Computed values

| Crystal | Space group | Theory | Long-wavelength refractive index | Electronic part of the relative permittivity (εel) | 589 nm refractive index | Abbe number Vd | Optical absorption edge at 1 μm⁻¹ (direct transitions only) [eV] | Calculated onset energy in excess of the band gap Eg [eV] |
|---|---|---|---|---|---|---|---|---|
| cubic magnesium tin oxide (Mg6SnO8) | Fm-3m | r²SCAN shifted to the HSE06 gap | 1.73 | 2.98 | 1.74 | 56 | 5.84 | 0.27 |